Calculated properties

0.8-micron-thick Al2AsSb with 1E15/cm³ doping
functional: VASP (mBJ)
VBR: 35.7 V
electron ionization threshold energy: 2.81 eV
electron drift velocity under breakdown conditions: 0.553 10⁷ cm/s

layer of the 2H polytype of AlGaN2 with a thickness of 5 µm and a dopant density of 1·10¹⁷ cm⁻³
functional: VASP (mBJ)
VBR: 1190 V
critical electric field: 7.00 MV/cm
base-10 logarithm of the tunnel current density at breakdown: -3.52 A/cm²
hole ionization threshold: 5.68 eV

0.5 µm of Al2GaInP4, doped to 3e16 cm⁻³
functional: VASP (PBE)
VBR: 29.4 V
electron drift velocity under breakdown conditions: 0.656 10⁷ cm/s

20-micron film of 2H Al3GaN4 doped to a level of 4 x 10^15 per cm³
functional: Quantum ESPRESSO (PBE)
VBR: 5660 V
base-10 logarithm of the tunnel current density at breakdown: -7.84 A/cm²
electric field for an electron ionisation coefficient of 10⁴ cm⁻¹: 5.21 MV/cm
hole ionization threshold: 4.50 eV

1.15-micron-thick Al3InAs4 with 1E15/cm³ doping
functional: diode avalanche simulation with ionisation coefficients from HSE06-matched PBE bands and PBE phonons
VBR: 54.5 V

1-micron-thick AlInP2 with 1E15/cm³ doping
functional: VASP (PBE)
VBR: 58.8 V
base-10 logarithm of the tunnel current density at breakdown: -15.9 A/cm²
E(αp = 10⁴ cm⁻¹): 0.617 MV/cm

1.5 µm of Ga4AsP3, doped to 1e15 cm⁻³
functional: diode avalanche simulation with ionisation coefficients from HSE06-matched PBE bands and PBE phonons
VBR: 67.6 V

2-micron-thick Ga2AsP with 1E15/cm³ doping
functional: VASP (mBJ)
VBR: 86.7 V
E(αp = 10⁴ cm⁻¹): 0.467 MV/cm

9-micron film of 2H AlN doped to a level of 2 x 10^15 per cm³
functional: Quantum ESPRESSO (PBE)
VBR: 4130 V
critical electric field: 4.78 MV/cm
base-10 logarithm of the tunnel current density at breakdown: -7.13 A/cm²
electric field for an electron ionisation coefficient of 10⁴ cm⁻¹: 5.47 MV/cm
electron drift velocity under breakdown conditions: 0.954 10⁷ cm/s

14 um 3C-BN with 2E15/cm3 doping
functional: VASP (PBE)
VBR: 4650 V
electric field for an electron ionisation coefficient of 10⁴ cm⁻¹: 7.30 MV/cm
hole ionization threshold: 6.45 eV

10 um 3C-Al3GaN4 with 2E15/cm3 doping
functional: PBE bands corrected to HSE06 with PBE electron-phonon scattering, in energy-diffusion and device equations
VBR: 2740 V

17 um 3C-BN with 2E15/cm3 doping
functional: PBE bands corrected to HSE06 with PBE electron-phonon scattering, in energy-diffusion and device equations
VBR: 5650 V

10 µm of 3C-AlGaN2, doped to 1e16 cm⁻³
functional: VASP (PBE)
VBR: 1520 V
critical electric field: 2.55 MV/cm
base-10 logarithm of the tunnel current density at breakdown: -5.66 A/cm²
electric field for an electron ionisation coefficient of 10⁴ cm⁻¹: 3.42 MV/cm

wz-GaN (thickness t = 10 µm, doping N = 1 × 10¹⁶ cm⁻³)
functional: VASP (mBJ)
VBR: 1790 V
critical electric field: 2.76 MV/cm
electron drift velocity under breakdown conditions: 0.887 10⁷ cm/s

20-micron film of 2H GaP doped to a level of 4 x 10^15 per cm³
functional: VASP (PBE)
VBR: 204 V
critical electric field: 0.511 MV/cm
electric field for an electron ionisation coefficient of 10⁴ cm⁻¹: 0.543 MV/cm
electron drift velocity under breakdown conditions: 0.625 10⁷ cm/s

0.95-micron-thick GaAs with 1E15/cm³ doping
functional: diode avalanche simulation with ionisation coefficients from HSE06-matched PBE bands and PBE phonons
VBR: 29.3 V

14 µm thick 3C-C layer with a doping concentration of 2 × 10¹⁵ cm⁻³
functional: PBE bands corrected to HSE06 with PBE electron-phonon scattering, in energy-diffusion and device equations
VBR: 2810 V

1.55-micron-thick Al3GaSb4 with 1E15/cm³ doping
functional: diode avalanche simulation with ionisation coefficients from HSE06-matched PBE bands and PBE phonons
VBR: 40.0 V

0.8 µm of GaIn3As2P2, doped to 1e15 cm⁻³
functional: VASP (PBE)
VBR: 18.5 V
base-10 logarithm of the tunnel current density at breakdown: 5.96 A/cm²
electron ionization threshold energy: 2.36 eV
electron drift velocity under breakdown conditions: 0.563 10⁷ cm/s
E(αp = 10⁴ cm⁻¹): 0.235 MV/cm

10-micron film of 2H BP doped to a level of 2 x 10^15 per cm³
functional: VASP (mBJ)
VBR: 764 V
critical electric field: 0.965 MV/cm
electric field for an electron ionisation coefficient of 10⁴ cm⁻¹: 1.18 MV/cm

20 µm of 2H-AlGa3N4, doped to 3.7e15 cm⁻³
functional: VASP (mBJ)
VBR: 5920 V
critical electric field: 3.70 MV/cm
base-10 logarithm of the tunnel current density at breakdown: -10.9 A/cm²
hole ionization threshold: 5.23 eV

1-micron-thick Al3GaAs3Sb with 1E15/cm³ doping
functional: VASP (PBE)
VBR: 28.6 V
base-10 logarithm of the tunnel current density at breakdown: -2.35 A/cm²
electron ionization threshold energy: 2.28 eV
electron drift velocity under breakdown conditions: 0.606 10⁷ cm/s

1.6 µm of Al2Ga2As3P, doped to 1e15 cm⁻³
functional: VASP (PBE)
VBR: 58.8 V
base-10 logarithm of the tunnel current density at breakdown: -16.3 A/cm²
electron ionization threshold energy: 2.55 eV

20 um 3C-SiC with 4E15/cm3 doping
functional: Quantum ESPRESSO (PBE)
VBR: 690 V
critical electric field: 0.982 MV/cm
electric field for an electron ionisation coefficient of 10⁴ cm⁻¹: 1.01 MV/cm